First-principles data

rev-vdW-DF2//r2SCAN+rVV10 run on hydroxylated (-111) surface of monoclinic ZrO2, with 4.5 bridging OH groups per nm², reaction O-H* + HfCp(OMe)3 → O-Hf(OMe)3* + CpH (HfCp(OMe)3 = (cyclopentadienyl)trimethoxohafnium), 1.33 nm² cell (remark: not checked against measurements) finished: reaction energy from the separated reactants to the adsorbed products = -2.86 eV, E(separated products) − E(separated reactants) = -2.26 eV, desorption energy E_des of the gas-phase product = 0.59 eV
HSE06 on r2SCAN geometries run on amorphous InGaZnO_x (In/Ga/Zn molar ratio 3/2/1), Ga atom (bonded to 4 O; 3.75 Å from the defect) at an O vacancy holding two H (charge +2; as one H on metal and a hydroxyl; the missing O was bonded to 2 In and 1 Zn; nearest metals In at 1.9 Å, Zn at 2.3 Å, In at 2.6 Å, Ga at 2.9 Å and Ga at 3.3 Å) (remark: such values missed their lab check; a learned potential made the glass) finished: ⁷¹Ga C_Q = 30.2 MHz
ωB97M-V//ωB97X-D3(BJ) run on the gas-phase dissociation CoH(CO)2⁺ → CoH(CO) + CO⁺ (remark: not checked against measurements) finished: energy of dissociation at 0 K = 7.56 eV
r2SCAN on r2SCAN+rVV10 geometries run on amorphous SiO2 with a surface Si-CH3 density of 4.1 nm⁻², O atom (in a molecule with no bond to the surface; bonded to C) of intact adsorbed CF3COOH, coverage 0.69 per nm² (remark: one small patch, and a learned potential made the glass) finished: O Bader charge (ground state) = -1.16 e, atoms-in-molecules (AIM) charge on O with the core vacancy present and its charge counted = -0.65 e, number of electrons gained by the adsorbate on core-hole formation from Bader analysis, which overestimates the charge transfer = 0.07
RPBE//r2SCAN+rVV10 run on rearranged configuration of F-bearing a-HfO2 after F-for-O substitution (5.0 O nm⁻², 2 F per O), removal of one surface atom as HfF4(g), 1.20 nm² cell (remark: not checked against measurements; a rebuilt layer, which a real surface needn't reach; an upper bound; one patch of a glass that a learned potential made) finished: removal energy at the easiest site found, with any ligands taken from the surface = 0.84 eV
transition-state theory on HSE06-D3(BJ)//r2SCAN+rVV10 run on amorphous InGaZnO4 with 6.9×10¹⁴ OH/cm², reaction O-H* + O-Hf(NEtMe)3* → (O)2Hf(NEtMe)2* + HNEtMe (later ligand exchange; following O-H* + Hf(NEtMe)4 → O-Hf(NEtMe)3* + HNEtMe; the grafted Hf is bonded to two O of the surface), 1.16 nm² cell (remark: r2SCAN+rVV10 missed its lab check on barriers; a higher saddle may lie on the way; may be largely strain; one patch of a glass that a learned potential made; the products lie above the transition state) finished: log10 of the rate constant in s⁻¹ from the start of the path at 100 °C = 8.0, log10 of the rate constant in s⁻¹ from the start of the path at 200 °C = 8.9, log10 of the rate constant in s⁻¹ from the start of the path at 300 °C = 9.6, log10 of the rate constant in s⁻¹ from the start of the path at 400 °C = 10.0
B2GP-PLYP-D3(BJ)//ωB97X-D3(BJ) run on gaseous RuClBr3⁺, doublet, cation of: tribromochlororuthenium finished: Eel(quartet) − Eel(doublet) = 0.42 eV
HSE06 hybrid DFT run on V_O near the a-Al2O3/a-SiO2 interface, 4.7 Å into the amorphous SiO2 from interface 1, at a site bonded to 2 Si (remark: one site in one model; a metastable level; a lower state of another sort isn't counted; this method missed its lab check; includes rebonding) finished: ΔQ between the relaxed geometries of charge states +2 and +1 = 15.5 amu^½ Å
r2SCAN meta-GGA run on Sc4BCl6 in Pbam, r2SCAN structure, axes c < a < b finished: areal ballistic conductance for transport normal to the (111) plane = 0.232 ×10¹⁵ S/m²
transition-state theory on HSE06-D3(BJ)//r2SCAN+rVV10 run on otherwise H-covered Si(001)-2×1, reaction SiH3CH3(g) → SiH3* + CH3* (dissociative adsorption) at neighbouring atoms of two dimers in one row (bare Si and bare Si), 2.36 nm² cell (remark: r2SCAN+rVV10 missed its lab check on barriers) finished: log10 r (r in s⁻¹ per free site), from the gas phase at 1 Torr and 400 °C = -2.6, log10 r (r in s⁻¹ per free site), from the gas phase at 1 Torr and 600 °C = -1.6, log10 r (r in s⁻¹ per free site), from the gas phase at 1 Torr and 800 °C = -0.9, log10 r (r in s⁻¹ per free site), from the gas phase at 1 Torr and 1000 °C = -0.5, log10 of the rate coefficient in s⁻¹ for crossing the barrier out of the adsorbed state at 400 °C = 4.7, log10 of the rate coefficient in s⁻¹ for crossing the barrier out of the adsorbed state at 600 °C = 6.3
HSE06 on r2SCAN geometries run on amorphous In-Ga oxide (In:Ga = 1:1), In atom (bonded to 6 O; 3.15 Å from the defect) at interstitial H (charge -1; as a hydroxyl; nearest metals Ga at 2.4 Å, In at 2.6 Å, Ga at 2.9 Å, Ga at 3.0 Å and Ga at 3.1 Å) (remark: such values missed their lab check, which had only other elements; a learned potential made the glass; metals trap two of the electrons, and in HSE06 such forms are almost never as stable as charge +1; includes a lasting rearrangement of the glass; the sign means little, as η is near 1) finished: indium-115 quadrupolar coupling C_Q = -129 MHz
DD-PBE0 on r2SCAN+rVV10 geometries run on SrTiO3 (perovskite, 8 f.u. cell, 1 La in place of Sr, 1 Al in place of Ti), one quasi-random cell, stress-free, space group P1 (remark: not checked against measurements) finished: calculated Eg = 3.4 eV
HSE06 on r2SCAN+rVV10 geometries run on Ca-doped monoclinic ZrO2 (P21/c) with Ca on 3.12% of cation sites and charge-compensating vacancies on 1.56% of O sites, clamped to the polar phase's (001) plane at -3% biaxial strain, in its own lowest orientation, one quasi-random Zr31CaO63 cell (remark: not checked against measurements) finished: offset of the highest occupied level from that of the polar Pca2_1 film, aligned at the anions = -0.13 eV, CBM position referenced to the CBM of the polar Pca21 film, using anion alignment = 0.04 eV
transition-state theory on optB88-vdW//r2SCAN+rVV10 run on bare Ru(0001), reaction Ru(tmm)(CO)3 → C7H5O3Ru* + H* (by C-H scission; Ru(tmm)(CO)3 = tricarbonyl(trimethylenemethane)ruthenium) at a full inhibitor layer of ethanol (bound by EtOH → C2H5O* + ½ H2; 5.7 per nm²), 1.57 nm² cell, gas at 10 Pa (remark: not checked against measurements; an unconfirmed saddle; the inhibitors move aside, over an unknown barrier; with estimated vibrations) finished: Arrhenius parameter Ea for the rate constant from the adsorbed state at 250 °C = 1.26 eV, log10(k/s⁻¹) from the adsorbed state at 250 °C = 0.3, log10 of the reverse rate constant in s⁻¹ at 250 °C = 7.9, lg of the reactive collision probability at the surface at 250 °C = -12.8
r2SCAN on r2SCAN+rVV10 geometries run on amorphous SiOₓ with x = 1.75 (modelled as Si40O70), one Ar atom, at one cell's bottleneck, in a ring of 7 Si and 6 O atoms, centred 2.17 Å from the nearest atom of the undisturbed glass, closest contact Ar to O 2.62 Å (remark: not checked against measurements; the glass is a bond-switching model) finished: overall permeation barrier along the optimal minimum-energy path (MEP) through the glass, referenced to the isolated gas species = 1.62 eV, bottleneck energy of the easiest diffusion path through the glass, relative to the most stable site = 1.71 eV
DLPNO-CCSD(T)/CBS//B3LYP-D4 plus ωB97M-V/SMD solvation run on cleavage of the Si–O bond by HF in water for the Si(OH)F2-OSiH3 cluster model of SiO2, 3 further explicit waters, etchant at 1 mol/L, associative path (remark: this method missed its lab check) finished: Gibbs energy change ΔG for forming the prereaction complex from the separated reactants at 25 °C = 24.6 kJ mol⁻¹, free energy of TS1 with respect to the isolated reactants at 25 °C (Si–F formation with 2 H transfers) = 46.0 kJ mol⁻¹, relative free energy ΔG of the adduct IM1 at 25 °C (separated reactants taken as zero) = 20.9 kJ mol⁻¹, Gibbs free energy change from the separated reactants to the second intermediate, an adduct, at 25 °C = 32.2 kJ mol⁻¹, free energy at 25 °C of the third activated complex (cleavage of the Si-O bond) with the separated reactants taken as zero = 30.9 kJ mol⁻¹, ΔG of the product complex vs. separated reactants (25 °C) = 32.3 kJ mol⁻¹
DFT (PBEsol) run on In-substituted polar orthorhombic HfO2 with In on 18.8% of cation sites and 4.69% of the O sites vacant to compensate it, stress-free, one quasi-random Hf26In6O61 cell, uniform polarization reversal with oxygen crossing the cation planes, through Pbcm (remark: the same calculation in r2SCAN+rVV10 missed its lab check; real films switch at far lower fields) finished: intrinsic switching field from the maximum slope of the energy path, forward = 25.2 MV/cm, Ec,int from the path's maximum slope, backward direction = 18.7 MV/cm
HSE06 hybrid DFT run on dangling bond on an As atom bonded to two Ga atoms and one In atom close to the In0.5Ga0.5As(110)/Al2O3 interface, 0.6 Å into the In0.5Ga0.5As from interface 1, the upper (110) face of In0.5Ga0.5As against Al2O3, Fermi level at the VBM of In0.5Ga0.5As, against H2 molecules (remark: one site in one model; the defect moves or rebonds away from this site; a charge may be bound only by the small cell; not checked against measurements) finished: defect formation energy from the H-passivated site, charge state 0 = -0.16 eV
rev-vdW-DF2 run on SiHI3 adsorbate on the silicon-terminated (111) face of TiSi2 in the C54 structure (remark: this method missed its lab check; some starts fell apart, so it may be short-lived) finished: E_ads (negative if bound) = -0.67 eV, E_form (ref. HI(g), SiH4(g), H2(g)) = -2.69 eV
r2SCAN ΔSCF on r2SCAN+rVV10 geometries run on bare Mo(110), surface Mo atom (bonded to 10 Mo, and to O and C of the adsorbate; level with the adsorbate-free surface's top heavy atom; one of 2 alike) beside intact adsorbed RuCpEt(CO)2, coverage 0.89 per nm² (remark: its lab check passed, but had no case like this) finished: BE(Mo 3d5/2) relative to the Fermi edge with single-line experimental calibration = 227.80 eV, ΔBE(Mo 3d5/2) vs. the substrate peak = -0.10 eV, initial-state component of the Mo 3d5/2 binding energy shift with respect to the substrate line = 0.02 eV, final-state (screening) contribution to the Mo 3d5/2 binding energy shift from the substrate line = -0.12 eV
transition-state theory on RPBE-D3(0) on r2SCAN+rVV10 geometries run on one Kr atom on free-standing graphene with a six-atom hole (one ring) (remark: not checked against measurements; rough, by a factor of ten or more; no tunnelling) finished: base-10 logarithm of the membrane-crossing rate per opening in s⁻¹ from the gas phase at 1 bar and 25 °C = -5.6, base-10 logarithm of the membrane-crossing rate per opening in s⁻¹ from the gas phase at 1 bar and 400 °C = 1.0
LAK + Boltzmann transport with a constant relaxation time run on Mg3Co2Ga7 in C2/c, r2SCAN structure, axes a < c < b (remark: the same calculation in r2SCAN missed its lab check on Hall coefficients for a constant mean free path; so anisotropic that a polycrystal's value can lie far from the mean) finished: ordinary Hall coefficient R0 in the weak-field limit at 295 K, averaged over directions (negative for electron-like carriers) = 3.12 ×10⁻¹⁰ m³/C
DFT-LDA run on La-doped wurtzite AlN with La on 4.17% of cation sites, stress-free, one quasi-random Al46La2N48 cell finished: basal-plane static dielectric constant at fixed strain = 8.99, static dielectric constant along c at fixed strain = 10.77
ωB97M-V/C-PCM//B3LYP-D4 run on Si-Si bond cleavage in Si(OH)3-SiH3 (a cluster model of silicon) by OH⁻ in aqueous solution, 3 further explicit waters, etchant at 1 mol/L, associative path (remark: this method missed its lab check) finished: Gibbs energy change ΔG for forming the prereaction complex from the separated reactants at 25 °C = -20.3 kJ mol⁻¹, ΔG‡(TS1) vs. separated reactants (Si–O formation + H transfer, 25 °C) = 26.9 kJ mol⁻¹, relative free energy ΔG of the adduct IM1 at 25 °C (separated reactants taken as zero) = 7.3 kJ mol⁻¹, Gibbs free energy of TS2 (Si–Si bond cleavage) relative to the separated reactants at 25 °C = 10.8 kJ mol⁻¹, Gibbs free energy of the second intermediate (bond cleaved, new group on the central atom) relative to the separated reactants at 25 °C = -31.8 kJ mol⁻¹, Gibbs energy ΔG of transition state 3 (hydrogen transfer step) with respect to infinitely separated reactants at 25 °C = -25.7 kJ mol⁻¹